DFT results

formula  space group  case  functional  remark  result  observed
CoFeSe2  P-4m2  -  GGA-PBE  doubtful  density of states within about 0.2 eV of the Fermi level 0.486 states/eV per atom  -
ZrHfCN  P4/mmm  -  GGA-PBEsol  -  density of states within about 0.2 eV of the Fermi level 0.233 states/eV per atom; mean Fermi velocity 8.537 10⁵ m/s; shear modulus (Hill average) 195.7 GPa; Young's modulus (Hill average) 470.8 GPa; elastic constant C11 518.4 GPa; elastic constant C12 168.8 GPa  -
rock-salt ScN  -  -2.4% uniaxial strain along [110]  GGA-PBEsol  -  density of states within about 0.2 eV of the Fermi level 0.031 states/eV per atom; energy relative to the unstrained cell 8.360 meV/atom; uniaxial stress, positive in tension -10.14 GPa  -
cubic SrRuO3  Pm-3m  -  r2SCAN meta-GGA  -  density of states within about 0.2 eV of the Fermi level 0.239 states/eV per atom; spin polarisation near the Fermi level -58.78 %; largest spin moment on one atom 1.635 μB  SrRuO3 (perovskite, Pnma): ordered moment = 1.4 μB (for Ru, neutron diffraction)
CrSeTe  P3m1  -  r2SCAN meta-GGA  -  density of states within about 0.2 eV of the Fermi level 0.423 states/eV per atom; mean Fermi velocity 5.557 10⁵ m/s; spin polarisation near the Fermi level 39.74 %; largest spin moment on one atom 2.737 μB  -
ReMoS3Se  P3m1  -  GGA-PBE  -  density of states within about 0.2 eV of the Fermi level 0.480 states/eV per atom; spin polarisation near the Fermi level 22.97 %; largest spin moment on one atom 0.450 μB  -
ZrW3TiC5  R3m  at 3 GPa  optB88-vdW  -  density of states within about 0.2 eV of the Fermi level 0.438 states/eV per atom  -
MnCoPd3Pt3  P-4m2  on the lattice of MnCoPd3Ni3  GGA-PBEsol  -  density of states within about 0.2 eV of the Fermi level 1.179 states/eV per atom; spin polarisation near the Fermi level -24.00 %; largest spin moment on one atom 3.373 μB  -